RPBE on rescaled rev-vdW-DF2 geometries predicts that H out-diffusion at the ferromagnetic Ni(111) surface (H coverage 10.5 atoms/nm² (5 per cell), most weakly bound atom moving from its most stable subsurface site (depth ≤ 2.15 Å) to its most stable surface site, the rest staying adsorbed) (remark: not checked against measurements) has an overall barrier (without zero-point energy) of 0.21 eV.
HSE06-D3(BJ)//r2SCAN+rVV10 gives the reaction Si-H* + Sb(OEt)3 → Si-Sb(OEt)2* + EtOH (ligand exchange on a hydrogen-ended surface) on 2×1-reconstructed Si(100) with each dimer atom terminated by one H (slab model with a 1.18 nm² lateral cell) (remark: not checked against measurements; includes a rearrangement after desorption) an overall barrier (largest rise from any state to a later one, desorption included) of 0.84 eV.
r2SCAN+rVV10 gives the reaction O-H* + Co(EtCp)2 → O-Co(EtCp)* + EtCpH (first ligand exchange) on hydroxylated α-cristobalite SiO2(101) with 4.9 single silanols per nm² (slab model with a 1.63 nm² lateral cell) (remark: this method missed its lab check on barriers; a spin crossing wasn't calculated; its electronic state is in doubt) an overall barrier (largest rise from any state to a later one, desorption included) of 1.62 eV.
RPBE//r2SCAN+rVV10 predicts that the reaction O-H* + Sn(tBu)(NMe2)3 → O-Sn(tBu)(NMe2)2* + HNMe2 (first ligand exchange) on hydroxylated rutile SnO2(110), with 4.7 terminal OH and 4.7 bridging OH per nm² (1.29 nm² cell) (remark: r2SCAN+rVV10 missed its lab check on barriers; no saddle was found; sensitive to the slab's thickness; the barrier from the intact adsorbed state is unknown) has an overall barrier (largest rise from any state to a later one, desorption included) of 0.40 eV.
ωB97M-V//r2SCAN+rVV10 gives the ligand transfer F* + SiCl2(CH3)2 → Cl* + SiFCl(CH3)2, which hands Cl to a top Ga atom (originally bonded to 3 F and 2 O) on fluorinated β-Ga2O3(010), θ(F) = 11.6 nm⁻² (periodic surface cell, 1.37 nm² in area) (remark: r2SCAN+rVV10 missed its lab check on barriers; a more strongly bound state lies off this path; the ligand ends on another atom; the surface is metastable, as it has a lower form) an overall barrier (largest rise from any state to a later one, desorption included) of 0.39 eV.
RPBE on rescaled rev-vdW-DF2 geometries predicts that diffusion of subsurface N toward the Ni/Si-terminated NiSi(010) surface (axes b < a < c, 1.7 N atoms/nm², from its most stable site up to 2.15 Å deep to that on the surface) (remark: not checked against measurements; a host atom moved far off its site; metastable, as a structure with a displaced host atom lies lower; a whole plane shifted sideways, so it may depend on the slab's size) has an overall barrier (without zero-point energy) of 0.07 eV.
HSE06-D3(BJ)//r2SCAN+rVV10 gives the ligand transfer F* + AlCl(CH3)2 → Cl* + AlF(CH3)2, which hands Cl to a top Zn atom (originally bonded to 4 F and 1 O; already with 1 Cl in place of as many F) on (10-10) surface of fluorinated wurtzite-type ZnO, 11.9 F atoms/nm² (periodic surface cell, 1.34 nm² in area) (remark: r2SCAN+rVV10 missed its lab check on barriers; a higher saddle may lie on the way; a lower path may exist; a more strongly bound state lies off this path; the surface is metastable, as it has a lower form) an overall barrier (largest rise from any state to a later one, desorption included) of 1.61 eV.
r2SCAN+rVV10 gives the ligand transfer F* + SiCl(CH3)3 → Cl* + SiF(CH3)3, which hands Cl to a top In atom (originally bonded to 6 F) on (01-12) InF3 surface (periodic surface cell, 1.17 nm² in area) (remark: this method missed its lab check on barriers; a more strongly bound state lies off this path) an overall barrier (largest rise from any state to a later one, desorption included) of 0.58 eV.
BEEF-vdW on rescaled rev-vdW-DF2 geometries gives nitrogen in-diffusion at Rh(100) (10.4 nitrogen adatoms per square nanometer (6 per cell), all left on the surface but the most weakly bound, which moves from its best buried site no deeper than 2.15 Å to its best site 2.15 to 4.3 Å deep) (remark: not checked against measurements; a whole plane shifted sideways, so it may depend on the slab's size; metastable, as a structure with one of the layer's atoms under the surface lies lower) an overall barrier (without zero-point energy) of 0.77 eV.
rev-vdW-DF2 predicts that inward diffusion of P at the Si-terminated tetragonal WSi2(112) surface (1.2 P atoms/nm², from its most stable site on the surface to that up to 2.15 Å deep) (remark: not checked against measurements; the saddle leads to a state with a displaced host atom) has an overall barrier (without zero-point energy) of 4.53 eV.
r2SCAN+rVV10 gives the ligand transfer F* + Sn(acac)2 → acac* + SnF(acac), which hands acac to a top Al atom (originally bonded to 5 F) on α-AlF3(01-12) at the pentacoordinated surface site (periodic surface cell, 1.92 nm² in area) (remark: this method missed its lab check on barriers; a higher saddle may lie on the way; a lower path may exist; a more strongly bound state lies off this path; the saddle covers only a later part of the step; the saddle may be that of another motion) an overall barrier (largest rise from any state to a later one, desorption included) of 1.13 eV.
RPBE//r2SCAN+rVV10 gives the ligand transfer F* + BBr3 → Br* + BFBr2, which hands Br to a top Hf atom (originally bonded to 6 F) on HfF4 in amorphous form (periodic surface cell, 1.39 nm² in area) (remark: r2SCAN+rVV10 missed its lab check on barriers; a more strongly bound state lies off this path; one site of one small amorphous model) an overall barrier (largest rise from any state to a later one, desorption included) of 0.63 eV.